{"compound": "Ag2SrO2", "space_group": "I41/amd", "method": "DFT-PBEsol", "formation enthalpy [eV atom⁻¹]": -1.2}
{"compound": "Bi3SbTe6", "system": "neutral Te vacancy (VTe) (site 4 of 6) in a sheet, supercell size: 20 atoms", "method": "rSCAN", "conduction band minimum below the vacuum level [eV]": 4.5}